DFT results

ZrTiCo<sub>2</sub>As<sub>2</sub> in P-4m2, #115; BLYP; atomic volume 16.4 Å^3/atom